Compound & Symmetry & Method & Energy of formation [eV per atom] \\
\hline
CsKTeO3 & P-3m1, no. 164 & r2SCAN+rVV10 & -1.69 \\
Ca2PtSiI & R3m, no. 160 & r²SCAN & -1.30 \\
BaHgSbF & P4/nmm, no. 129 & r2SCAN+rVV10 & -1.92 \\
LaTcSi3 & I4mm, no. 107 & GGA-PBEsol & -0.60 \\
Ba5Sb2O2 & P4/mmm & r²SCAN & -1.97 \\
NaPo & P63/mmc & r2SCAN+rVV10 & -0.68 \\
YOSe & P4/nmm & r²SCAN & -2.71 \\
ThP2O7 & P212121 & r²SCAN & -2.97 \\